Computed values

[HSE06 on r2SCAN geometries] InGaZnO4 (amorphous, low density, 5.24 g/cm³), Zn atom (neighbours O at 1.88 and 1.95 Å; H at 1.75 Å; nearest metal Ga at 2.83 Å; 1.74 Å from the defect) at an O vacancy holding one H (charge 0; as H on metal; the missing O was bonded to 2 In, 1 Ga and 1 Zn; nearest metals Zn at 1.7 Å, Ga at 1.9 Å, In at 2.3 Å, In at 2.6 Å and In at 3.9 Å) (remark: not checked against measurements; a learned potential made the glass; the isotropic part lacks core polarization; this form is never the stable one in HSE06): contact hyperfine coupling to the Zn-67 nucleus = 113 MHz, ⁶⁷Zn hyperfine tensor eigenvalue closest to zero = 104 MHz, ⁶⁷Zn hyperfine tensor eigenvalue of second-largest magnitude = 105 MHz, largest-magnitude principal value of the ⁶⁷Zn hyperfine tensor = 131 MHz